MeOH adsorbed on α-quartz SiO2(0001) with 9.7 F per nm², molecularly adsorbed at 0.70 per nm² by HSE06-D3//r2SCAN+rVV10 (remark: not checked against measurements) -> E_slab+ads − E_slab − E_ads,free -0.36 eV
w-AlN, Re_{Al} defect, spin state with total moment 0 μB for defect charge +4 and 1 μB for defect charge +3 by r2SCAN (remark: an unsure charge correction; one charge would lose its carrier to a band; this method missed its lab check) -> trap level Et − Ev (4+/3+) -0.32 eV, trap depth Ec − Et (4+/3+) 5.22 eV
aqueous-phase silicon–nitrogen bond scission by two HF in silicon nitride modeled as the Si(NHSiH3)2(NH2)-NHSiH3 cluster, 3 extra explicit H2O, [preassociated etchant] = 1 M, associative mechanism by ωB97M-V/C-PCM//B3LYP-D4 (remark: this method missed its lab check; ωB97M-V's Si-N barriers are far below those from measured etch rates) -> free energy of activation ΔG_act (25 °C, max. rise from reactants or any prior minimum) 34.9 kJ mol⁻¹, per-bond log10 TST rate (rate in s⁻¹) for 1 M preassociated etchant at T = 25 °C 6.7
coherent, periodic (111) multilayer of perovskite-phase CaTiO3 and CaZrO3, 2 and 2 cation planes in turn, stress-free, space group Pc, pseudocubic axes a ≤ b ≤ c, single domain at 0 K and fixed strain by r2SCAN+rVV10 with PBEsol's Born charges and ε∞ (remark: this method missed its lab check; r2SCAN+rVV10 overestimates undoped CaTiO3's permittivity) -> cross-plane relative permittivity εr between applied fields of ±1 MV/cm 66.6, ΔP(1 MV/cm) normal to the layers, stiffer sense 5.74 μC/cm², U at 1 MV/cm along the stacking direction, stiffer polarity 2.84 J/cm³, polarization induced by 1 MV/cm normal to the layers, in the softer sense 5.87 μC/cm², energy density stored under 1 MV/cm along the superlattice normal, softer sense 2.93 J/cm³
reaction Pt(CH2CHCH2)2* → Pt(CH2CHCH2)(CH2CHCH)* + H* on Si-terminated PtSi(011) (axes b < a < c) precovered with 3.8 CH2CHCH2 per nm², slab area 1.58 × 10⁻¹⁴ cm² per cell by rev-vdW-DF2 (remark: this method missed its lab check on clean surfaces' barriers; the layer rearranges into a higher form than its reference, and a lower one may exist) -> ETS − EIS, with the adsorbed reactant as initial state 1.72 eV, transition-state destabilisation relative to the clean surface, both energies referenced to the gas (positive = less stable) 2.27 eV
elementary step Al(CH3)2Cl2* + RuCl(CO)3* → Ru(CH3)Cl(CO)3* + Al(CH3)Cl2* on Al/Ru-terminated RuAl(110) by RPBE//rev-vdW-DF2 (remark: this method puts whole depositions too far uphill; a bond is so stretched that an adsorbate may be little more than its pieces) -> reaction energy with each species adsorbed separately -0.63 eV
C-type Y2O3, Ca_{Y}-Hf_{Y}, charge +1, spin 1/2, on the Y site with 6 O at a mean 2.28 Å and the Y site with 6 O at a mean 2.28 Å, about C1 symmetry, nucleus: O with 4 Y at 2.26 to 2.35 Å, 2.83 Å from the atom with the most spin by HSE06 -> ¹⁷O principal hyperfine coupling constant (smallest in magnitude) 3.21 MHz, intermediate-magnitude principal value of the ¹⁷O hyperfine tensor 3.30 MHz, oxygen-17 hyperfine interaction tensor eigenvalue farthest from zero -32.2 MHz, core contribution to the ¹⁷O Fermi contact term 10.1 MHz
θ-Al2O3 (C2/m), F on O's site next to Mg on Al's site, charge -1, spin 1/2, on the O site with 3 Al at a mean 1.83 Å and the Al site with 6 O at a mean 1.93 Å, about C1 symmetry, nucleus: O with 4 Al at 1.80 to 1.98 Å, 1.8 Å from the atom with the most spin by HSE06 (remark: this charge is never the stable one) -> isotropic hyperfine interaction with the oxygen-17 nucleus -78.7 MHz, uniaxial hyperfine constant b of the oxygen-17 nucleus (A∥ = a + 2b) -5.21 MHz, ¹⁷O nuclear quadrupole coupling e²Qq/h -0.44 MHz, nuclear quadrupole coupling asymmetry η 0.82, net spin within the atom's Voronoi cell 0.047 electrons, spin-up minus spin-down s occupation in the atom's PAW sphere 0.008 electrons